Calculated properties

Calculations on CO2 adsorbed on W(110) with r2SCAN+rVV10//rev-vdW-DF2 (remark: the same calculation in rev-vdW-DF2 missed its lab check) yield an adsorption energy, with more negative values meaning stronger binding of -1.89 eV and a ΔE_f (vs. H2O(g), CH4(g), H2(g)) of 0.43 eV.

Calculations on SiMe3(NMe2) adsorbed on amorphous InGaZnO4 with 6.9 OH per nm² (coverage 0.86 per nm², intact) with r2SCAN+rVV10 (remark: not checked against measurements; one small patch, and a learned potential made the glass; the surface is metastable, as it has a lower form) yield an E_ad (negative values indicate attraction to the surface) of -1.02 eV.

Calculations on H2Se adsorbate on a fluorinated m-HfO2(-111) slab, 18.3 F atoms/nm² (associative (non-dissociative) adsorption at 0.76 nm⁻²) with HSE06-D3//r2SCAN+rVV10 (remark: not checked against measurements; the surface is metastable, as it has a lower form; a bond of the surface opens) yield an E_ad (negative values indicate attraction to the surface) of -0.73 eV.

Calculations on butanal adsorbed on Si(100)-(2×1), with one H on each dimer atom (associative (non-dissociative) adsorption at 0.85 nm⁻²) with RPBE-D3//r2SCAN+rVV10 (remark: not checked against measurements; at best metastable, as a reacted form is lower in r2SCAN+rVV10) yield an E_ad (negative values indicate attraction to the surface) of -0.29 eV.